compound, space group, theory, remark, ω_max(Γ) [cm⁻¹]
Pt3SeTe5, P31m, PET-OMAD-S (machine-learned potential), without LO-TO splitting, 181
Sn4Cu, P4/nbm, LDA, without LO-TO splitting, 145
WTaN, P4/nmm, SevenNet-0 (machine-learned potential), without LO-TO splitting, 489
Ni3Co3Fe, R3m, MEAM (force field), without LO-TO splitting, 296
GaZn2Ca3, P-3m1, MACE-MPA-0 (machine-learned potential), without LO-TO splitting, 169
PdNbZr2, P4/mmm, PET-OMAD-S (machine-learned potential), without LO-TO splitting, 202
Al2Cu4AgNi, R3m, SevenNet-0 (machine-learned potential), without LO-TO splitting, 289
Pb3CdSeTe3, Amm2, PET-OMat-S (machine-learned potential), without LO-TO splitting, 124
In2GaP2As, P-3m1, PBEsol, without LO-TO splitting, 240
SnSr5Se6, C2/m, PBEsol, without LO-TO splitting, 162
MnCaF6, Fm-3m, PET-OMat-S (machine-learned potential), without LO-TO splitting, 608
Zn4TaZr5, P4/mmm, MACE-MPA-0 (machine-learned potential), without LO-TO splitting, 183